First-principles data

DFT-HSE06 gives Ge DB with Ge_2O backbonding near the GeO$_2$/Ge(001) interface (0.9 Å into the Ge from interface 1, total charge 0, reaction: Ge-F + H2O → Ge-OH + HF) (remark: one path at one site in one model; not checked against measurements) an energy of the initial state with respect to a lone neutral passivated site and a free H$_2$O molecule of 0.06 eV and a final-state energy relative to the isolated neutral passivated site and gas-phase H$_2$O of 0.15 eV. HISS predicts that a near-interface Si dangling bond backed by three Si, HfSiO$_4$ on Si(001) (0.6 Å into the Si from interface 1, the upper (001) face of Si against HfSiO4, total charge 0, reaction: Si-H + H2O → Si-OH + H2) (remark: one path at one site in one model; not checked against measurements) has an energy of the initial state with respect to a lone neutral passivated site and a free H$_2$O molecule of -0.82 eV, a relative energy of the transition structure (zero: neutral passivated defect alone + gaseous H$_2$O) of 1.51 eV and a final-state energy relative to the isolated neutral passivated site and gas-phase H$_2$O of -0.13 eV. DFT-HSE06 gives a Si dangling bond (backed by two N and one O) near the interface of Si4O5N2 on Si(001) (1.9 Å into the amorphous Si4O5N2 from interface 1, total charge 0, reaction: Si-F + H2O → Si-OH + HF) (remark: one path at one site in one model; not checked against measurements) an energy of the initial state with respect to a lone neutral passivated site and a free H$_2$O molecule of -0.28 eV, a relative energy of the transition structure (zero: neutral passivated defect alone + gaseous H$_2$O) of 1.73 eV and a final-state energy relative to the isolated neutral passivated site and gas-phase H$_2$O of 0.01 eV. r2SCAN+rVV10 gives Si DB with Si_2O backbonding near the HfO$_2$/Si(001) interface (0.6 Å into the Si from interface 2, the lower (001) face of Si against HfO2, total charge 0, reaction: Si-H + H2O → Si-OH + H2) (remark: one path at one site in one model; not checked against measurements) an energy of the initial state with respect to a lone neutral passivated site and a free H$_2$O molecule of -0.49 eV, a relative energy of the transition structure (zero: neutral passivated defect alone + gaseous H$_2$O) of 1.18 eV and a final-state energy relative to the isolated neutral passivated site and gas-phase H$_2$O of -1.36 eV. DFT-HSE06 predicts that a threefold-coordinated Si atom with one dangling bond and three O neighbours, near the interface between SiO$_2$ and Si$_{0.75}$Ge$_{0.25}$(110) strained to the Si lattice (4.3 Å into the amorphous SiO2 from interface 2, total charge 0, reaction: Si-Cl + H2O → Si-OH + HCl) (remark: one path at one site in one model; an end point may not be fully relaxed; the path dips below its start; not checked against measurements) has an energy of the initial state with respect to a lone neutral passivated site and a free H$_2$O molecule of 0.06 eV. r2SCAN+rVV10 predicts that a threefold-coordinated Ge with two Si and one Ge neighbours and an unpaired dangling bond, near SiO$_2$ on relaxed Si$_{0.5}$Ge$_{0.5}$(001) (1.4 Å into the Si0.5Ge0.5 from interface 1, total charge 0, reaction: Ge-H + H2O → Ge-OH + H2) (remark: one path at one site in one model; not checked against measurements) has an energy of the initial state with respect to a lone neutral passivated site and a free H$_2$O molecule of -0.27 eV, a relative energy of the transition structure (zero: neutral passivated defect alone + gaseous H$_2$O) of 1.24 eV and a final-state energy relative to the isolated neutral passivated site and gas-phase H$_2$O of 0.13 eV.